Calculated properties

Crystal & Space group & Case & Theory & Remark & Result \\
\hline
cubic Ag$_3$ZnIn$_8$ (111) surface & Pm$\bar{3}$m & 3.8 Å film & r²SCAN & doubtful & density of electronic states g(E) within roughly 0.2 eV on either side of the Fermi level 0.204 states/eV per atom \\
MgLa2HfO6 & R-3 & - & vdW-DF-C09 & - & calculated E$_g$^dir 4.516 eV \\
MnP-type WP (010) surface & - & 4.8 Å film & r²SCAN & - & mean nearest-neighbor separation 2.379 angstrom; slab thickness d between the centres of the outermost atoms 3.486 angstrom; minimum distance between any two atoms 2.354 angstrom \\
hexagonal BaMn$_3$As$_3$ & P6$_3$/m & - & EV93 & - & total magnetic moment per atom 0.2 μB per atom \\
trigonal PtCu$_4$Ga (10$\bar{1}$0) surface & P$\bar{3}$m1 & 7.2 Å film & GGA-PBEsol & - & density of electronic states g(E) within roughly 0.2 eV on either side of the Fermi level 0.393 states/eV per atom \\
rhombohedral Ca$_3$GeN$_3$ & R$\bar{3}$ & neutral V$_{\mathrm{Ca}}$ center, 28-atom cell & LC-ωPBE & - & calculated largest E$_g$ near the Fermi energy 5.406 eV; calculated gap between the highest occupied and lowest unoccupied levels 5.406 eV \\
Ba2SrAg2 & P4/mbm & neutral Ba-on-Sr antisite, 30-atom cell & optB88-vdW & - & density of electronic states g(E) within roughly 0.4 eV on either side of the Fermi level 0.793 states/eV per atom \\
TiVO4 & Pmma & (001) surface, 9.4 Å film & HISS & doubtful & calculated bandgap 1.8 eV \\
cubic Mg$_2$LaAg & F$\bar{4}$3m & Y$_{\mathrm{La}}$ center, 1 in 8 & r²SCAN+D3(BJ) & - & substitutional energy 0.1 eV \\
orthorhombic ScNiAlO$_4$ & Imma & neutral V$_{\mathrm{Sc}}$ center, 28-atom cell & GGA-PBEsol & not the ground state & calculated gap between the highest occupied and lowest unoccupied levels 0.000 eV \\
monoclinic BaLaF$_5$ & C2/c & K$_{\mathrm{Ba}}$ center, 1 in 6 & r²SCAN & - & substitutional energy 7.3 eV \\
InGa3P2As2 & P-4m2 & neutral Ga-on-In antisite, 32-atom cell, from the pure elements & WC & doubtful: it includes the strain energy of another functional's geometry & E$_f$ -0.4 eV \\
gamma-InSe & R3m & Nb substituting for Se (site 1 of 2), 1 in 14 & rVV10 & - & total spin magnetic moment of the cell 1 μB; largest atomic spin magnetic moment 0.839 μB \\
orthorhombic YScPd (001) surface & Pnma & 4.2 Å film & WC & - & WF 1.8 eV \\
V3Ga2N & P4132 & C substituting for N, 25% C & vdW-DF3-opt2 & - & density of electronic states g(E) within roughly 0.4 eV on either side of the Fermi level 0.622 states/eV per atom \\
tetragonal Pd$_4$Zn$_2$GaSn & P4/mmm & Ni$_{\mathrm{Zn}}$ center (14-fold site), 1 in 8 & PET-OMat-S (machine-learned potential) & - & substitutional energy 0.5 eV \\